{"formula": "N2O(ads) → NO(ads) + N(ads) on Ru(0001) at a CH2CHCH2 precoverage of 2.9 nm⁻²", "case": "supercell area of 1.02 nm²", "xc": "RPBE//rev-vdW-DF2", "remark": "the clean surface's value is doubtful", "energy of the transition state less that on the clean surface, both relative to the gas [eV]": -0.02}